Task: estimate the SevenNet-l3i5 (machine-learned potential) result for CsScSe<sub>2</sub> in R-3m, No. 166.
Answer: formation enthalpy -1.58 eV atom⁻¹

Task: estimate the r²SCAN result for BAlNP in Pmc21.
Answer: formation enthalpy -0.42 eV atom⁻¹

Q: What does HSE give for Pb<sub>3</sub>Se<sub>2</sub>SnTe<sub>2</sub> in Fmm2, No. 42?
A: The formation enthalpy is -0.46 eV atom⁻¹.

Q: What does r2SCAN+SOC give for V6WGe in Pm-3?
A: The formation enthalpy is -0.18 eV atom⁻¹.

Q: What does r²SCAN give for Li2TlSb in Fm-3m?
A: The formation enthalpy is -0.49 eV atom⁻¹.

Q: What does GGA-PBEsol give for Ca<sub>3</sub>MoO<sub>6</sub> in C2/m, No. 12?
A: The formation enthalpy is -2.78 eV atom⁻¹.

Q: What does SG4 give for Ba<sub>3</sub>Ge<sub>2</sub>Se<sub>8</sub>Sr in Pm, No. 6?
A: The formation enthalpy is -1.33 eV atom⁻¹.

Task: estimate the SevenNet-0 (machine-learned potential) result for KAuC2 in P42/mmc.
Answer: formation enthalpy 0.12 eV atom⁻¹